Simulation summary

crystal, symmetry, case, functional, remark, result
ferroelectric orthorhombic (Pca2_1) Hf0.5Zr0.5O2 with 3.12% uncompensated oxygen vacancies (per O site), -, "(111) film, -2% epitaxial strain, one Hf16Zr16O62 SQS supercell", r2SCAN, not checked against measurements, "average clamped static dielectric constant 22.4; low-frequency dielectric constant along the growth direction at constant strain 23.7; ⟨ε_∞⟩ 5.28; static dielectric tensor component ε_11 at fixed strain, with 1 along the long axis a 19.7; κ along b (static, fixed strain) 23.8; ε_c at fixed strain (static, polar axis) 23.6"
4H-carborundum, P6_3mc, "Y_Si center, 4H polytype, charge 0, spin 1/2, on the quasi-cubic site of Si, about Cs symmetry, nucleus: Si with 4 C at 1.86 to 1.91 Å, 1.88 Å from the atom with the most spin, mean of 3 alike", PBEsol on HSE06 geometries, the isotropic part lacks core polarization, ²⁹Si Fermi contact term 13.9 MHz; anisotropic HF interaction constant b for ²⁹Si (defined by A∥ = a + 2b) 0.37 MHz
polar o-ZrO2 with 6.25% of the cations replaced by Ga and 1.56% of the O sites left vacant as compensation, -, "single-domain (111) epitaxial film at +2% in-plane biaxial strain, single Zr30Ga2O63 SQS, 1 ∥ long axis, 3 ∥ polarization defined relative to the fluorite phase", r2SCAN, not checked against measurements; the polar phase is strongly distorted, "clamped-film piezoelectric coefficient d33,f along the film normal 3.33 pm/V"
"amorphous SiO2 with a methylated surface, used as a model of SiOCH, having 2.8 Si-CH3 and 1.4 OH per square nanometer", -, "H2 adsorbed on a full inhibitor layer of HCOOH (bound by HCOOH + OH* → CHO2* + H2O; 1.4 per nm²), 1.45 nm² periodic slab model", r2SCAN+rVV10, one patch of a glass that a learned potential made; the slab may have a lower form, minimum H(molecule)–O(surface) distance 2.98 Å; net molecular charge in the adsorbed state (Bader partitioning) 0.00 e
gas-phase reaction Y(NEtMe)3 + H2O → Y(NEtMe)2(OH) + HNEtMe, -, -, PBE0-D3(BJ)//ωB97M-V, not checked against measurements; the saddle lies below the separated products; the reactants first form a complex; the barrier from the reactants' complex may be much higher, "enthalpy of activation at 298 K (one step, relative to separated reactants) -90.2 kJ/mol"
amorphous phase of Si2N2O, -, "reaction Si-N + HBr → Si-Br + H-N of one molecule with one Si-N bond, attack at Si bearing 2 O and 2 N, one 1.75 Å bond chosen as representative, leaving N attached to 3 Si with its other bonds 131° and 132° from it", r2SCAN on r2SCAN+rVV10 geometries, not checked against measurements; a learned potential made the glass, E(pre-reaction complex) − E(empty glass) − E(free molecule) 1.89 eV
clean TiN(100) surface, -, "reaction [C5H7O2]* + Ru(EtCp)(dmpd) → dmpd* + [C5H7O2]Ru(EtCp)* (Ru(EtCp)(dmpd) = (2,4-dimethylpentadienyl)(ethylcyclopentadienyl)ruthenium) at a full inhibitor layer of acetylacetone (enol) (bound by Hacac → C5H7O2* + ½ H2; 3.4 per nm²), less one molecule per cell,, 1.78 nm² periodic slab model", rev-vdW-DF2//r2SCAN+rVV10, "not checked against measurements; a structure isn't fully relaxed; from a constrained structure, not a true saddle; its electronic state is in doubt", transition-state energy relative to the adsorbed state 5.49 eV
AlAs (aluminium arsenide), -, "V_As, q = +1, defect density 1×10²⁰ cm⁻³, without phonon-carrier scattering", r2SCAN + T-matrix and Boltzmann transport, "this method missed its lab check on dopants that give free carriers; the defect's scattering is probably a little low; a lower structure may have been missed; this charge state may not be the stable one; rough, as an atom is too loosely held to be harmonic", 200 K lattice thermal conductivity 26.4 W/(m K); 400 K lattice thermal conductivity 17.9 W/(m K); 600 K lattice thermal conductivity 13.9 W/(m K)
a free-standing (101) film of 5 cation layers cut from tetragonal (P42/nmc) Hf0.5Zr0.5O2, -, "indexed on a 3.6 × 3.6 × 5.2 Å cell, Hf and Zr in alternate planes, with 4 × (O replaced by NH) on each face per 45 Å² cell", r2SCAN on r2SCAN+rVV10 geometries, not checked against measurements, "E_surf (mean of both faces, relative to the crystal and free NH3 and H2O at 0 K) 2.88 J/m2; energy with respect to the bulk monoclinic (P21/c) phase and isolated NH3 and H2O molecules at 0 K 925.3 meV per cation; parent bulk phase energy with the monoclinic (P21/c) bulk set to zero 114.1 meV per cation; energy of reaction of the bare film with NH3 to release H2O, per O replaced by NH (exothermic if negative) 1.130 eV"
amorphous InGaZnO4, -, "Ga atom (bonded to 4 O; 2.82 Å from the defect) at an O vacancy (charge 0; the missing O was bonded to 1 In, 2 Ga and 1 Zn; nearest metals In at 1.6 Å, Zn at 2.0 Å, Ga at 2.3 Å, Ga at 2.5 Å and Ga at 2.8 Å)", r2SCAN, such values missed their lab check; a learned potential made the glass, C_Q(⁷¹Ga) 13.1 MHz; quadrupolar asymmetry parameter η_Q 0.44
bond-breaking step that turns adsorbed SiClF2 into adsorbed SiF2 plus chlorine adatom on Co/Si-terminated CoSi2(110), -, -, optB88-vdW//rev-vdW-DF2, not checked against measurements, "energy change of the surface reaction, each species adsorbed on its own 0.13 eV"
clean Mo(110), -, "Si atom (in SiH; bonded to H, and to 4 Mo of the surface) of reacted SiHCl3 (split into SiH (on Mo) and 3 × Cl (on Mo)), adsorbate coverage of 0.89 per nm²", r2SCAN on r2SCAN+rVV10 geometries, other products may be lower, "net Bader charge of the silicon atom in the ground state 0.41 e; Bader charge on core-ionised Si, counting the hole's positive charge -0.33 e; adsorbate's uptake of Bader electrons in response to core ionisation (overstates the charge transfer) 1.40"
a free-standing (101) film of 6 cation layers cut from rutile (P42/mnm) TiO2, -, "2×1 cell, with 1 NH3 taken up on each face per 50 Å² cell", one-shot HSE06 on r2SCAN+rVV10 orbitals and geometries, not checked against measurements; these methods wrongly put other TiO2 phases below rutile, total energy referenced to the bulk P42/mnm rutile phase and isolated NH3 molecules (T = 0 K) 184.9 meV per cation
W(110)/m-HfO2(010)/W(110) stack with 5.6 extra O atoms per nm², -, "O atom (bonded to 1 Al at 1.89 Å, 1 W at 2.01 Å and 1 Hf at 2.09 Å; bonded to the added Al; 2.0 Å into the monoclinic HfO2(010) from the electrode's outer plane) at Al on Hf's site (3.0 Å into the monoclinic HfO2(010) from the electrode's outer plane) in a stack", r2SCAN ΔSCF, atoms' shifts narrowly missed their lab check; one small model of the interface, O 1s core-level shift relative to the same atom in the defect-free structure -0.29 eV
tetragonal magnesium difluoride, -, Mo_Mg center, HSE06, -, ZPL energy for electron capture by the +2 charge state 6.78 eV; relaxation energy for electron capture in charge state +2 1.65 eV; mean energy of the phonons coupled to electron capture by a center of charge +2 73 meV; lower bound to the Huang-Rhys S factor for electron capture at a centre in charge state +2 22.6; classical ΔE_b for nonradiative electron capture at charge +2 3.98 eV; luminescence band maximum for radiative capture of an electron by the defect with charge +2 5.13 eV
bond scission of adsorbed RuCl4 that gives RuCl3* and Cl* on ruthenium (0001), -, -, rev-vdW-DF2, it probably has a faster way to split; further bonds break past the saddle, "TS Ru···Cl distance (bond cleavage) 3.30 Å; magnitude of the imaginary vibrational wavenumber at the saddle point, slab kept rigid 24 1/cm; net Bader charge of the adsorbate at the transition state -1.28 e; ZPE difference between transition state and initial state -0.02 eV"
[Fe(H2O)6]³⁺(aq) + C4H4NO2⁻(aq) ⇌ [Fe(C4H5NO2)(OH)(H2O)4]²⁺(aq) + H2O, -, "ligand, in any protonation state: succinimidate", LC-ωPBE-D3(BJ)/SMD//B3LYP-D4 with no outer waters, the same calculation in ωB97M-V/SMD missed its lab check; the method's mean absolute error on like measurements is 8.8 log units, base-10 logarithm of the binding constant K at 25 °C 20.7
Hf(OMe)4 adsorbed on amorphous Si3N4 with 4.3 NH2 and 4.3 NH per nm², -, associative (non-dissociative) adsorption at 0.86 nm⁻², HSE06-D3//r2SCAN+rVV10, "not checked against measurements; one small patch, and a learned potential made the glass; counts from the monomer, though the vapour can be largely dimers; the surface is metastable, as it has a lower form", E_ad (negative values indicate attraction to the surface) -2.27 eV
SiO2/4H-SiC (polar faces), -, added N atom (bonded to 3 C at 1.55 to 1.59 Å; 3.2 Å into the 4H-SiC from the interface at the Si face (0001) of 4H-SiC) at a C vacancy with 3 N in place of 3 Si beside it (charge +3; 3.7 Å into the 4H-SiC from the interface at the Si face (0001) of 4H-SiC) in a stack, r2SCAN ΔSCF on HSE06 geometries, atoms' shifts narrowly missed their lab check; one small model of the interface; includes a wider rearrangement of the stack; atoms move off their sites, "binding energy of the nitrogen 1s core level from the top of the 4H-SiC valence band, calibrated using one experimental line 399.06 eV"
single H2O inserted into amorphous In-Ga-Zn oxide (1:3:6 cation ratio) as an intact molecule or an OH pair, -, "at a site beside a void where it rests at charge 0 as two hydroxyls, with O bonded to Zn at 1.93 Å, Zn at 1.93 Å, and O bonded to Ga at 1.86 Å, Zn at 1.92 Å", HSE06 (relaxed in HSE06), "a learned potential made the glass; not checked against measurements, and a related check on crystals missed; one site in one model; includes a lasting rearrangement of the glass", relative energy of the two-OH form (intact molecule taken as zero) -0.62 eV
delta-Al3Ni2, -, r²SCAN geometry, HSE06, -, ρ₀λ product along a (constant mean free path approximation) 11.9 ×10⁻¹⁶ Ω m²; ρ₀λ product along c (constant mean free path approximation) 18.9 ×10⁻¹⁶ Ω m²; ratio λ/⟨σ⟩ of mean free path to direction-averaged conductivity (constant λ) 13.6 ×10⁻¹⁶ Ω m²
"Ir(CH2CHCH)(CO)3/IrSi(011), Si-terminated, axes b < a < c", -, -, r2SCAN+rVV10//rev-vdW-DF2, "the same calculation in rev-vdW-DF2 missed its lab check; some starts fell apart, so it may be short-lived", "reaction energy to form it from solid iridium and gaseous CH4, H2O and H2 8.29 eV"
amorphous In-Ga-Zn oxide (In:Ga:Zn = 1:1:4), -, "O atom (bonded to 1 In and 3 Zn; 2.84 Å from the defect) at interstitial H (charge -1; as H on metal; nearest metals Zn at 1.7 Å, Zn at 1.8 Å, Zn at 2.2 Å, Zn at 2.7 Å and Zn at 2.9 Å)", HSE06 on r2SCAN geometries, such values missed their lab check; a learned potential made the glass; usually not the lowest form at this charge, ¹⁷O quadrupole coupling C_Q (eQV_zz/h) -3.65 MHz
gaseous ZnMeF, -, name: fluoro(methyl)zinc, ωB97M-V//ωB97X-D3(BJ), not checked against measurements; the ion is at best metastable; a dipole-bound anion wouldn't show in this basis, adiabatic electron affinity EA_ad -0.06 eV